r²SCAN predicts that the fcc iridium grain boundary (Σ5, symmetric tilt, (310) plane, [001] axis) has a minimum Ir–Ir separation of 2.50 Å.